Task: estimate the a mean-field microkinetic model on optB88-vdW//rev-vdW-DF2 (worse than guessing on published processes) result for thermally activated ALD of RhAl by successive exposure of the mixed aluminum/rhodium-terminated RhAl(110) surface to Rh(CH2CHCH2)(CO)2, Al(N(CH3)2)3 and H2 (doses: 10 Pa for 2 s then 100 Pa for 10 s then 100 Pa for 10 s, with 5 s purges) (remark: this model missed its lab check; the model has no sink for the precursor's carbon, so any that stays limits growth; self-limited growth, off the film's composition; the amount may depend on the film's assumed reach).
Answer: net GPC (Al, 400 °C) 25 atoms/nm² and net GPC (Rh, 400 °C) 8.9 atoms/nm²